Simulation summary

Ca2Pd4AlGe3 (P-4m2), neutral palladium interstitial, periodic cell with 30 atoms; rev-vdW-DF2; density of states within about 0.4 eV of the Fermi energy 0.476 states/eV per atom
CaBi2O4 (C2/m), (001)-oriented surface, slab thickness = 6.1 Å; SevenNet-l3i5+D3(BJ) (machine-learned potential); specific surface energy 0.40 J m⁻²
Ag2GaAl4 (R-3m), (11-20)-oriented surface, slab thickness = 6.0 Å; MS-PBEl; work function Φ 4.24 eV
TiSn2S2Se4 (Cm), selenium-site bismuth (site 1 of 4), 1-in-12 replacement; DFT-LDA (remark: doubtful: it includes the strain energy of another functional's geometry); substitution energy E_sub 0.36 eV
Cs2SnZn2Te4 (P-1), neutral cesium monovacancy, periodic cell with 27 atoms; r2SCAN-L; calculated maximum bandgap in the neighbourhood of the Fermi energy 0.534 eV; calculated gap between the highest occupied and lowest unoccupied levels 0.000 eV
Zr2Al2Si2C5 (R-3m), neutral aluminum monovacancy, supercell size: 33 atoms, reference: pure elements; r²SCAN; defect formation enthalpy ΔH_f 4.14 eV
ordered Ga0.75Al0.25P0.25As0.75 (Pmm2), aluminum-site silicon, 1-in-4 replacement; DFT-LDA; calculated maximum bandgap in the neighbourhood of the Fermi energy 0.746 eV; calculated gap between the highest occupied and lowest unoccupied levels 0.000 eV
β-strontium orthosilicate (P2_1/c), strontium-site rhenium (17-fold site), 1-in-16 replacement; HISS; calculated maximum bandgap in the neighbourhood of the Fermi energy 3.095 eV; calculated gap between the highest occupied and lowest unoccupied levels 3.095 eV; total magnetic moment per cell 3 μB; largest on-site spin moment 1.841 μB
U4Re7Si6 (Im-3m), neutral silicon interstitial, supercell size: 34 atoms, reference: pure elements; BEEF-vdW (remark: doubtful: it includes the strain energy of another functional's geometry); defect formation enthalpy ΔH_f 3.26 eV
ordered Zn0.5Cd0.5SnO3 (R3); r²SCAN; ΔE_f -1.67 eV per atom
Au3Ag (P-6m2), (11-20) surface, 4.3 Å film; DFT-LDA (remark: doubtful); density of states within about 0.2 eV of the Fermi energy 0.275 states/eV per atom
Cu3Ge (copper germanide) (P6_3/mmc), (10-11)-oriented surface, slab thickness = 12.2 Å; r2SCAN+rVV10; specific surface energy 1.62 J m⁻²
SrTiF6 (strontium hexafluorotitanate) (Fm-3m), titanium-site bismuth, 1-in-4 replacement; vdW-DF-C09; total magnetic moment per cell 1 μB; largest on-site spin moment 0.196 μB
Mg4Au5Al (P4/mmm); GGA-PBEsol (remark: without LO-TO splitting); highest Γ-point phonon frequency 273 1/cm
Cu2InGaS4 (I-42m), Ag substituting for Cu, 25% Ag; GGA-PBEsol; calculated gap between the highest occupied and lowest unoccupied levels 0.180 eV
RbLiZnO2 (C2/m), (110)-oriented surface, slab thickness = 12.7 Å; GGA-PBEsol; specific surface energy 0.84 J m⁻²
Y2ZrZn3 (P-3m1); r²SCAN; calculated bandgap 0.00 eV
AuSnSb2 (I-42d); PBEsol+D3(BJ); density of states within about 0.2 eV of the Fermi energy 0.500 states/eV per atom
Ag2Te2Se (C2/m), (010)-oriented surface, slab thickness = 8.2 Å; DFT-LDA; work function Φ 5.25 eV
ordered CaMg0.5Zn1.5 (P6_3/mmc), neutral antisite zinc on the calcium sublattice, supercell size: 36 atoms, reference: pure elements; GGA-PBEsol; defect formation enthalpy ΔH_f 0.72 eV
MgTiCu4 (P4/mmm), neutral antisite titanium on the magnesium sublattice, supercell size: 24 atoms, reference: pure elements; MS1 (remark: doubtful: it includes the strain energy of another functional's geometry); defect formation enthalpy ΔH_f -0.35 eV
Sc3In2GaN6 (P-3m1); DD-RSH-CAM; calculated maximum bandgap in the neighbourhood of the Fermi energy 1.916 eV; calculated gap between the highest occupied and lowest unoccupied levels 1.916 eV
MgSc4PtCu2 (R-3m); HSE; density of states within about 0.4 eV of the Fermi energy 0.574 states/eV per atom
Ta3Ni4 (I4/mmm); HSE (remark: doubtful: it includes the strain energy of another functional's geometry); ΔE_f -0.28 eV per atom
Hf2TaZr3GaBi2 (Amm2); SCAN (remark: doubtful: the reference from which the result counts may be unsound); mixing energy relative to Hf3Zr3GaBi2 and Ta3Zr3GaBi2 in the P-62m structure -4.084 meV per atom
Ta2Sn (I4/mmm); EV93; density of states within about 0.4 eV of the Fermi energy 0.483 states/eV per atom
Au8ZnAl2 (P-1); PET-OMAD-S (machine-learned potential) (remark: without LO-TO splitting); highest Γ-point phonon frequency 298 1/cm
Zr8C5N (Immm); r²SCAN; average distance between C and its 6 nearest neighbours 2.336 Å
ScIn2N3 (P-3m1), (10-10)-oriented surface, slab thickness = 11.3 Å; GGA-PBEsol; calculated bandgap 0.00 eV
ordered Mg0.5Zn0.5Te (Pna2_1), (010)-oriented surface, slab thickness = 4.4 Å; GGA-PBEsol; specific surface energy 0.28 J m⁻²
CoAu5 (P4/mmm), (101)-oriented surface, slab thickness = 11.1 Å; r²SCAN; net spin moment 0.35 μ_B/atom
Zr2TaGe2 (P4/mbm), (101)-oriented surface, slab thickness = 9.9 Å; r2SCAN+SOC (remark: doubtful: it includes the strain energy of another functional's geometry); specific surface energy 2.30 J m⁻²